Calculated properties

formula & system & functional & remark & result \\
\hline
amorphous In-Ga-Zn oxide (In:Ga:Zn = 1:3:6) & Zn atom (bonded to 4 O; 2.56 Å from the defect) at interstitial H (charge -1; as a hydroxyl; nearest metals Ga at 2.3 Å, Zn at 2.3 Å, Zn at 2.6 Å, Zn at 2.7 Å and Zn at 2.8 Å) & HSE06 on r2SCAN geometries & such values missed their lab check; a learned potential made the glass; metals trap two of the electrons, and in HSE06 such forms are almost never as stable as charge +1 & quadrupole coupling C_Q of ⁶⁷Zn -21.3 MHz \\
amorphous In-Ga oxide (In:Ga = 3:1) & In atom (bonded to 5 O; 3.78 Å from the defect) at interstitial H (charge +1; as a hydroxyl; nearest metals In at 2.5 Å, In at 2.7 Å, In at 2.9 Å, In at 3.2 Å and In at 3.3 Å) & LAK on r2SCAN geometries & such values missed their lab check, which had only other elements; a learned potential made the glass & quadrupole coupling C_Q of ¹¹⁵In 311 MHz \\